Simulation summary

r2SCAN with HSE06 band edges + a polaron self-interaction correction run on MgZnO2 (No. 26), Na at the Mg position, ordered alloy (remark: the host's gap may be too narrow; this method missed its lab check) finished: transition level above valence band (0/-1) = 1.18 eV, transition level below conduction band (0/-1) = 2.69 eV
HSE06 run on zircon-type hafnium(IV) silicate, Al–Al defect pair (Al_Si–Al_Si), charge -1, spin 1/2, about Cs symmetry, nucleus: Si with 4 O at 1.62 to 1.63 Å, 3.95 Å from the atom with the most spin (remark: this charge is never the stable one; the isotropic part lacks core polarization) finished: isotropic ²⁹Si hyperfine coupling a = 1.12 MHz, axial ²⁹Si hyperfine coupling b (A∥ = a + 2b) = -0.21 MHz
rev-vdW-DF2 run on pristine Ir(111), band of the rock of CH2 bonded to two C (the lower in wavenumber of 2 such; 2 modes per cell) at the reacting site after the step Ru(EtCp)2 → C14H17Ru* + H* (Ru(EtCp)2 dissociates at a C-H bond of an ethyl's CH3), computational cell 1.0 nm² in area (remark: such values missed their lab check in r2SCAN+rVV10; the product may have lower forms) finished: harmonic wavenumber (intensity-weighted mean) = 339 cm-1
r2SCAN on r2SCAN+rVV10 geometries run on bare Pt(111) surface, reacted SiH(NMe2)3 (split into C6H18N3Si (on Pt) and H (on Pt)), areal coverage of 0.94 per square nanometer (remark: other products may be lower) finished: work function with the adsorbate = 3.72 eV
HSE06 run on diamond (carbon), Y at a substitutional site, charge +2, spin 3/2, about C3v symmetry, nucleus: C with 3 C at 1.50 Å and 1 Y at 2.05 Å, 3.13 Å from the atom with the most spin (remark: the ground state is unsure) finished: isotropic ¹³C hyperfine coupling a = 2.50 MHz, axial ¹³C hyperfine coupling b (A∥ = a + 2b) = 3.39 MHz, net spin on the atom (in its Voronoi cell) = 0.081 electrons, net s spin on the atom (in its PAW sphere) = 0.003 electrons, net p spin on the atom (in its PAW sphere) = 0.050 electrons
PBEsol ΔSCF on HSE06 geometries run on Si(001)–SiO2 interface, O atom (bonded to 2 Si at 1.61 to 1.62 Å with an angle of 132°; 4.5 Å from the defect's centre; 0.5 Å into the amorphous SiO2 from the interface) at In on Si's site with added H (charge 0; 3.2 Å into the Si from the interface) in a stack (remark: atoms' shifts narrowly missed their lab check; one small model of the interface) finished: core-level O 1s binding-energy shift (relative to the same atom without the defect) = 0.15 eV, initial-state part of the O 1s shift (relative to the same atom without the defect) = 0.16 eV, final-state (screening) part of the O 1s shift (relative to the same atom without the defect) = -0.01 eV
PBEsol ΔSCF on r2SCAN+rVV10 geometries run on bare hexagonal La2O3(0001) surface, F atom (bonded to 3 La of the surface; F-surface La 2.45 to 2.60 Å; one of 2 alike) of reacted NF3 (split into NO (with O from the slab, on La and O) and 3 × F (on La)), areal coverage of 0.83 per square nanometer (remark: its lab check passed, but had no case like this; other products may be lower; a little less sure, as it converged slowly) finished: core-level F 1s binding energy (from the vacuum level of the adsorbate-free surface, calibrated to one measured line) = 688.14 eV
PBEsol ΔSCF on r2SCAN+rVV10 geometries run on bare Ru(0001) surface, Si atom (in Cl3Si; bonded to 3 Cl, and to Ru of the surface) of the adsorbed product of the step SiCl4 → SiCl3* + Cl*, areal coverage of 0.99 per square nanometer (remark: not checked against measurements; the product may have lower forms) finished: core-level Si 2p3/2 binding-energy shift (relative to Si bonded to 4 Cl in gaseous SiCl4, after adding the adsorbate-free surface's work function) = -3.48 eV
RPBE run on Zn substituting for Ir at the Σ3 (112)[1-10] symmetric tilt grain boundary in IrAl with the CsCl structure, solute coverage of one atom per 0.88 nm² (remark: not checked against measurements) finished: segregation energy from a substitutional site in bulk IrAl (negative if bound) (most stable site) = -0.80 eV
rev-vdW-DF2 run on dissociation of adsorbed PF3 into adsorbed PF2 and F on the Co/Si-terminated CoSi2(110) surface (remark: this method missed its lab check) finished: activation barrier from the adsorbed reactant = 0.87 eV, energy of the transition state relative to the gas-phase reactant = -0.58 eV
HISS run on Si2N2O (disilicon dinitride oxide) (No. 36), Bi at the Si position, spin-polarized, total moment 1 μB at charge state 0 and 0 μB at charge state -1 (remark: other motions may carry the capture; such barriers missed their lab check, and real ones can be far lower) finished: Marcus capture barrier (electron capture at charge 0) = 2.22 eV
r2SCAN run on a-InGaZnO (In:Ga:Zn = 1:3:6), O atom (bonded to 2 In and 2 Zn; 3.79 Å from the defect) at an O vacancy (charge +2; the missing O was bonded to 2 Ga and 1 Zn; nearest metals Ga at 1.8 Å, Zn at 1.9 Å, Ga at 2.7 Å, In at 3.1 Å and Zn at 3.1 Å) (remark: not checked against measurements; a learned potential made the glass; without the cell's charged background, about 0.2 eV higher per unit of positive charge; with the core hole its sign may differ) finished: initial-state O 1s binding-energy shift (relative to its element's mean in the defect-free film) = -0.53 eV, initial-state O 1s binding-energy shift (relative to the same atom without the defect) = 0.03 eV
harmonic transition-state theory on rev-vdW-DF2 run on dissociation of adsorbed NiCl2 into NiCl* and Cl* on Ni-terminated δ-Ni2Si(100) (lattice parameters b < a < c) bearing 9.6 O atoms per nm², slab area 1.05 × 10⁻¹⁴ cm² per cell (remark: this method missed its lab check on clean surfaces' barriers; the surface itself rearranges; an adsorbed state may be short-lived; it may split as it lands; the layer has a lower arrangement that the search missed; the barrier may be too high, as the path starts above the reactants' lowest state; the layer rearranges into a higher form than its reference, and a lower one may exist; may include a further rebuilding of the surface; the saddle is mainly another motion than the bond's breaking) finished: log10 of the forward rate constant in s⁻¹ (200 °C) = 7.4, log10 of the forward rate constant in s⁻¹ (300 °C) = 8.2, log10 of the forward rate constant in s⁻¹ (400 °C) = 8.8
PBE0-D3(BJ)//ωB97X-D3(BJ) run on reactant complex of the gas-phase protolysis Rh(acac)(cod) + H2O2 → Rh(OOH)(cod) + Hacac, singlet; Hacac: acetylacetone (enol), acac: acetylacetonate, cod: 1,5-cyclooctadiene (remark: not checked against measurements) finished: enthalpy at 298 K relative to the separated reactants = -31.0 kJ/mol
HSE06 on r2SCAN geometries run on amorphous Ga-Zn oxide (Ga:Zn = 1:2), Zn atom (neighbours O at 1.88, 1.90 and 1.92 Å; nearest metal Ga at 3.08 Å; 2.07 Å from the defect) at an O vacancy with one H 2.1 Å away (charge 0; as H on metal; the missing O was bonded to 1 Ga and 3 Zn; the metals nearest to the vacant site are Ga at 1.7 Å, Zn at 2.1 Å, Zn at 2.4 Å, Zn at 2.4 Å and Zn at 3.3 Å) (remark: not checked against measurements; a learned potential made the glass; it may ionize in a larger cell; the isotropic part lacks core polarization; this form is never the stable one in HSE06) finished: isotropic ⁶⁷Zn hyperfine coupling = 10.2 MHz, principal ⁶⁷Zn hyperfine value (smallest in size) = 7.0 MHz, principal ⁶⁷Zn hyperfine value (middle in size) = 8.5 MHz, principal ⁶⁷Zn hyperfine value (largest in size) = 15.1 MHz
rev-vdW-DF2 run on adsorbed O atom on the Al-terminated RuAl(100) surface precovered with 11.2 CO/nm², slab area 1.07 × 10⁻¹⁴ cm² per cell (remark: the layer rearranges into a higher form than its reference, and a lower one may exist) finished: shortest bond from adsorbate O to surface Al = 1.81 Å, shortest bond from adsorbate O to surface Ru = 2.35 Å
HSE06 run on a-Al2O3/a-Si3N4 interface with a nearby nitrogen vacancy, 5.2 Å from interface 2 in a-Si3N4, coordinated by 3 Si (remark: one site in one model; a metastable level; this method missed its lab check) finished: transition level above valence band of amorphous Si3N4 (+2/+1) = 0.27 eV, transition level below conduction band of amorphous Si3N4 (+2/+1) = 4.17 eV, transition level above valence band of amorphous Al2O3 (+2/+1) = 2.39 eV, transition level below conduction band of amorphous Al2O3 (+2/+1) = 3.04 eV, transition level above valence band of amorphous Si3N4 (+1/0) = 2.50 eV, transition level below conduction band of amorphous Si3N4 (+1/0) = 1.94 eV
r2SCAN run on zinc-blende ZnS, Ni at the Zn position, lowest-energy configuration for each charge state (remark: not checked against measurements) finished: transition level above valence band (0/-1) = 1.86 eV, pressure coefficient of the transition level's height above the valence band (0/-1) = -19 meV/GPa, pressure coefficient of the transition level's depth below the conduction band (0/-1) = 77 meV/GPa [experimental value: ZnS (phase not stated): defect level above the valence band 2.46 eV (for Ni, acceptor (-/0), substitutional on cation site)]
LAK on r2SCAN geometries run on amorphous In-Ga-Zn oxide (In:Ga:Zn = 3:1:1), O atom (bonded to 3 In; 3.09 Å from the defect) at an O vacancy holding one H (charge -1; as H on metal; the missing O was bonded to 2 In, 1 Ga and 1 Zn; nearest metals Zn at 2.0 Å, Ga at 2.1 Å, In at 2.3 Å, In at 2.5 Å and In at 3.2 Å) (remark: such values missed their lab check; a learned potential made the glass; it may ionize in a larger cell; metals trap two of the electrons, and in HSE06 such forms are almost never as stable as charge +1) finished: quadrupole coupling C_Q of ¹⁷O = 3.23 MHz
G0W0@ωB97X-D3(BJ)//ωB97X-D3(BJ) run on gaseous MoCpBr, name: bromo(cyclopentadienyl)molybdenum (remark: not checked against measurements) finished: binding energy of occupied level 7 (counted from the highest, with levels of like energy grouped) = 10.7 eV, binding energy of occupied level 8 (counted from the highest, with levels of like energy grouped) = 11.0 eV, binding energy of occupied level 9 (counted from the highest, with levels of like energy grouped) = 11.3 eV, binding energy of occupied level 10 (counted from the highest, with levels of like energy grouped) = 13.8 eV, binding energy of occupied level 11 (counted from the highest, with levels of like energy grouped) = 13.8 eV, binding energy of occupied level 12 (counted from the highest, with levels of like energy grouped) = 14.6 eV
LAK on r2SCAN geometries run on a-InGaZnO (In:Ga:Zn = 1:1:4), O atom (bonded to 1 In, 1 Ga and 1 Zn; 3.12 Å from the defect) at an O vacancy holding one H (charge +1; as H on metal; the missing O was bonded to 1 In, 1 Ga and 2 Zn; nearest metals Ga at 1.8 Å, Zn at 2.0 Å, In at 2.5 Å, Zn at 2.6 Å and Ga at 3.2 Å) (remark: such values missed their lab check; a learned potential made the glass) finished: quadrupole coupling C_Q of ¹⁷O = 4.37 MHz
transition-state theory on RPBE//r2SCAN+rVV10 run on H-covered 4H-SiC(0001) with bilayer steps, apart from the reacting sites, reaction H(g) + NH2* → NH* + H2(g) (abstraction by a radical) at a surface C atom at a step's edge, C-H at a neighbouring site, 2.62 nm² periodic surface cell (remark: r2SCAN+rVV10 missed its lab check on barriers) finished: log10 of the rate of crossing the barrier in s⁻¹ (from the gas at 1 Torr, per free site, 1100 °C) = 5.2, log10 of the rate of crossing the barrier in s⁻¹ (from the gas at 1 Torr, per free site, 1350 °C) = 5.2, log10 of the rate of crossing the barrier in s⁻¹ (from the gas at 1 Torr, per free site, 1600 °C) = 5.3
rev-vdW-DF2 on r2SCAN+rVV10 geometries run on compacted amorphous SiO2, reaction Si-O + NH3 → Si-NH2 + H-O of one molecule with one Si-O bond, scission of a representative 1.62 Å bond, with 4 O around the attacked silicon and 2 Si subtending 137° at the leaving oxygen (remark: barely checked against measurements; the glass is a bond-switching model; other bonds change too; probably about 0.2 eV too low, to judge by coupled cluster on molecules; includes the molecule's move from another atom, where it may react more easily; the attacked bond doesn't fully break) finished: activation barrier (from the molecule's lowest state beside the bond) = 2.25 eV
PBEsol run on antipolar Pbca phase of ZrO2 with Ga substituted on 6.25% of the cation sites and 1.56% of the O sites vacant for charge compensation, polar-phase (001) in-plane lattice, ε∥ = -1%, this phase in its lowest-energy epitaxial orientation, single quasirandom Zr30Ga2O63 supercell (remark: not checked against measurements) finished: energy relative to the polar Pca21 film = -0.9 meV per formula unit
r2SCAN + Landauer transport run on Ni at the (114)[1-10] Σ9 STGB of fcc Cu, substitutional solute on the Cu site, 3.69 atoms nm⁻² (remark: this method missed its lab check on pure metals' clean boundaries; a lower structure may exist; the solute hardly binds there; the solute's site lies off the boundary plane; may not be converged) finished: specific resistance added to the clean boundary's = 0.041 fΩ m², specific resistance = 0.159 fΩ m², mean electron reflection probability = 15.2 %, Landauer conductance per area = 0.9604 ×10¹⁵ S/m²
binary-encounter-Bethe (BEB) theory on G0W0 levels//ωB97X-D3(BJ) run on gaseous GeMe(OMe)2, name: dimethoxo(methyl)germanium (remark: not checked against measurements) finished: total electron-impact ionization cross section at 70 eV = 16.4 Å², total electron-impact ionization cross section at 100 eV = 16.1 Å², total electron-impact ionization cross section at 200 eV = 12.9 Å², total electron-impact ionization cross section at 500 eV = 7.60 Å², total electron-impact ionization cross section at 1000 eV = 4.62 Å²
HSE06 on r2SCAN geometries run on amorphous ternary oxide containing indium and zinc in a mole ratio of 1 to 1, O atom (bonded to 3 In and 1 Zn; 3.64 Å from the defect) at an O vacancy with one H 2.3 Å away (charge -1; as H on metal; the missing O was bonded to 1 In and 3 Zn; the metals nearest to the vacant site are In at 1.9 Å, Zn at 2.0 Å, Zn at 2.2 Å, Zn at 2.2 Å and In at 3.0 Å) (remark: such values missed their lab check; a learned potential made the glass; it may ionize in a larger cell; metals trap two of the electrons, and in HSE06 such forms are almost never as stable as charge +1) finished: quadrupole coupling C_Q of ¹⁷O = 2.54 MHz
r2SCAN+rVV10 run on isolated Pt adatom on Cl-terminated Si(100)-(2×1) (one Cl per dimer atom) (remark: the adatom is metastable, as it's lower once it enters or rearranges the surface) finished: distance to the nearest Si atom (at its lowest site) = 2.25 Å, height above the clean surface's outermost atom (at its lowest site) = -0.77 Å, Bader charge (at its lowest site) = -1.14 e, magnitude of its Hirshfeld spin moment (at its lowest site) = 0.00 μB
binary-encounter-Bethe (BEB) theory on Hartree-Fock orbitals with an ωB97M-V threshold run on gaseous GeCl(NH2)2, name: diamidochlorogermanium (remark: this method missed its lab check) finished: peak total electron-impact ionization cross section = 11.3 Å²
r2SCAN run on diffusion of the interstitial N along the Σ3 (112)[1-10] symmetric tilt grain boundary in L12 Al3Sc (remark: not checked against measurements) finished: segregation energy from the same defect in bulk Al3Sc (negative if bound) = -0.98 eV
optB86b-vdW run on parallel bilayer of CdCl2 on ZrSe2 midway between AbC AbC and AbC BcA stacking, stacking order: bottom → top, anions: uppercase, in-plane lattices: strained to match (remark: not checked against measurements; sensitive to the choice of valence shells) finished: energy relative to AbC AbC stacking = 18.73 meV per unit cell, interlayer spacing between the facing atomic planes = 3.166 Å
r2SCAN ΔSCF on r2SCAN+rVV10 geometries run on O-covered Mo(110) (0.50 ML, threefold sites, 2×1), Cl atom (bonded to 3 Mo of the surface) of reacted ClF3 (split into Cl (on Mo) and 3 × F (on Mo)), areal coverage of 0.89 per square nanometer (remark: its lab check passed, but had no case like this; other products may be lower) finished: core-level Cl 2p3/2 binding energy (from the Fermi level, calibrated to one measured line) = 198.69 eV